Simulation summary

| Compound | Symmetry | Case | Functional | Result |
|---|---|---|---|---|
| HfZrCO | R3m | (11-20) surface, 9.7 Å film | DFT (PBEsol) | mean nearest-neighbour distance 2.196 angstrom; distance between the top and bottom atomic planes of the slab 8.115 angstrom; shortest interatomic distance 2.137 angstrom |
| SnO | No. 59 | Ga_Sn, under -1.6% of biaxial strain in the (100) plane, 25% Ga | rev-vdW-DF2 | lattice parameter a 3.777 angstrom; b-axis lattice constant 3.725 angstrom; c-axis length 4.672 angstrom; average of the 4 shortest interatomic distances from the doping site 2.075 angstrom; relative change in volume per atom -5.231 % |